crystal; space group; theory; remark; net magnetic moment [μB/atom]
tetragonal CrRu5Si4; No. 123; r2SCAN; not the ground state; 0.3
tetragonal RuCo3Ni3; No. 107; r2SCAN; -; 1.1